Simulation summary

r2SCAN run on diamond cubic silicon (space group Fd-3m, #227), Se on a lattice site, net spin moment: 1 μB for charge +1, 0 μB for charge 0 (remark: such values missed their lab check) finished: emission bandwidth at 0 K for electron capture by a center of charge +1 = 0.06 eV, luminescence band width at 0 K for capture of a hole by the defect with charge 0 = 0.06 eV
DD-r2SCAN run on wurtzite gallium nitride, Rh at an interstitial site, net spin moment: 1 μB for charge +2, 2 μB for charge +1 (remark: such values missed their lab check) finished: emission bandwidth at 0 K for electron capture by a center of charge +2 = 0.44 eV, luminescence band width at 0 K for capture of a hole by the defect with charge +1 = 0.38 eV
r2SCAN run on β-silicon nitride (space group P63/m, #176), Ir at an interstitial site, net spin moment: 1 μB for charge 0, 0 μB for charge -1 (remark: such values missed their lab check) finished: emission bandwidth at 0 K for electron capture by a center of charge 0 = 0.46 eV
DD-r2SCAN run on 4H-silicon carbide, substitutional Cl on the C site, at the h site of C, total magnetic moment 1 μ_B for q = 0 and 0 μ_B for q = -1 (remark: such values missed their lab check) finished: luminescence band width at 0 K for capture of a hole by the defect with charge -1 = 0.51 eV
HSE06 run on monoclinic hafnium oxide, substitutional As on the Hf site, net spin moment: 1 μB for charge -4, 0 μB for charge -5 (remark: it has rearranged away from the named sites; one charge is never the lowest (negative U); the host also self-traps holes; such values missed their lab check) finished: luminescence band width at 0 K for capture of a hole by the defect with charge -5 = 0.45 eV
HSE06 run on alpha-quartz silica, Si vacancy, M_tot = 1 μ_B at q = -1, M_tot = 0 μ_B at q = -2, metastable state at q = -1 (remark: one charge is never the lowest (negative U); such values missed their lab check) finished: emission bandwidth at 0 K for electron capture by a center of charge -1 = 0.68 eV, luminescence band width at 0 K for capture of a hole by the defect with charge -2 = 0.66 eV